β-phase Ga₂O₃(010) surface after hydroxylation, with areal densities of 5.8 nm⁻² for terminal OH and 5.8 nm⁻² for bridging OH, reaction O-H* + WF6 → O-WF5* + HF (first ligand exchange), 1.37 nm² simulation cell
functional: RPBE//r2SCAN+rVV10
remark: not checked against measurements; a more strongly bound state lies off this path
energy of adsorption before reaction, with negative values for bound states: 0.25 eV

Si₀.₅Ge₀.₅(100)-(2×1):Cl (one Cl per dimer atom), etch step (*Ge)(*Si)GeCl2 + HCl(g) → (*Ge)GeCl3 + *SiH (HCl breaking the Ge-Si back bond; once the site has reacted with 1 HCl), at the Ge that loses its 2.41 Å bond, starting from Cl at 2.17 and 2.18 Å, Si at 2.41 Å and Ge at 2.45 Å, 1.22 nm² surface cell
functional: HSE06-D3(BJ)//r2SCAN+rVV10 with a CCSD(T) cluster correction
remark: not checked against measurements; includes the strain of a crowded layer; one random arrangement of the alloy
energy change on adsorption of the intact reactant (negative if bound): -0.17 eV
ΔE (separated reactants → product): -0.26 eV

crystalline SiO₂ in the α-cristobalite form, (101) face, with 4.9 F atoms/nm², ligand transfer F* + Sn(CH3)4 → CH3* + SnF(CH3)3, which hands CH3 to a top Si atom (originally bonded to 3 O and 1 F), in-plane supercell area: 1.63 nm2
functional: r2SCAN+rVV10
remark: not checked against measurements
energy of adsorption before the reaction step (negative if bound): -0.42 eV
energy change of reaction, separated reactants to products after desorption: 0.24 eV
reaction energy to the adsorbed products, referenced to the separated reactants, excluding desorption: -0.34 eV
energy change on desorption of the gaseous product: 0.58 eV

clean (001) face of ZrO₂ in the monoclinic phase, etch step *ZrCl + HCl(g) → *ZrCl-Cl + H (on 1 O), where Cl is shared with Zr (HCl splitting its H-Cl bond; once the site has reacted with 1 HCl), lateral cell size: 1.07 nm²
functional: RPBE//r2SCAN+rVV10
remark: not checked against measurements; the surface is metastable, as it has a lower form
energy change on adsorption of the intact reactant (negative if bound): 0.14 eV
ΔE (separated reactants → product): -0.18 eV
ΔE_min of the same dissociation, separated reactants → lowest product found, any bonding: -0.80 eV

H-covered Si(110) with one adatom bound to each topmost Si, etch step (*Si)(*SiH)2Si• + IF5(g) → (*Si)(*SiH)2SiF + IF4(g) (the dangling bond taking F from IF5), lateral cell size: 1.25 nm²
functional: rev-vdW-DF2//r2SCAN+rVV10
remark: not checked against measurements
energy change on adsorption of the intact reactant (negative if bound): -0.51 eV
ΣE(isolated products) − ΣE(isolated reactants): -1.91 eV

(0001)-oriented β-Si₃N₄ capped with F and NH at respective areal densities of 6.0 and 6.0 per nm², etch step (*N)SiF3 + CH3F(g) → *N(CH3) + SiF4(g) (CH3F breaking the last Si-N back bond; once the site has reacted with 2 HF), lateral cell size: 1.50 nm²
functional: RPBE//r2SCAN+rVV10
remark: not checked against measurements
energy change on adsorption of the intact reactant (negative if bound): 0.06 eV
ΣE(isolated products) − ΣE(isolated reactants): -1.02 eV
E(adsorbed products) − E(separated reactants): -0.84 eV
E_des of the gaseous product: -0.18 eV

non-crystalline HfO₂ with 6.7 F atoms per square nanometre, ligand transfer F* + SiCl3(CH3) → Cl* + SiFCl2(CH3), which hands Cl to a top Hf atom (originally bonded to 5 F and 1 O), in-plane supercell area: 1.19 nm2
functional: RPBE//r2SCAN+rVV10
remark: not checked against measurements; one patch of a glass that a learned potential made; the surface is metastable, as it has a lower form
energy of adsorption before the reaction step (negative if bound): 0.32 eV
energy change of reaction, separated reactants to products after desorption: -0.15 eV
reaction energy to the adsorbed products, referenced to the separated reactants, excluding desorption: 0.40 eV
energy change on desorption of the gaseous product: -0.55 eV

fluorinated α-Al₂O₃(0001) with 10.2 F/nm², ligand transfer F* + Zn(C2H5)2 → C2H5* + ZnF(C2H5), which hands C2H5 to a top Al atom (originally bonded to 2 O and 2 F), in-plane supercell area: 1.37 nm2
functional: RPBE//r2SCAN+rVV10
remark: not checked against measurements; the starting site has a lower form
energy of adsorption before the reaction step (negative if bound): 0.50 eV
energy change of reaction, separated reactants to products after desorption: 0.57 eV
reaction energy to the adsorbed products, referenced to the separated reactants, excluding desorption: 0.36 eV
energy change on desorption of the gaseous product: 0.21 eV